{"compound": "CH3C(C)C(CH)CH2 adsorbed on Ru(10-15)", "method": "rev-vdW-DF2", "remark": "this method missed its lab check", "energy of formation from CH4(g) and H2(g) [eV]": 4.41}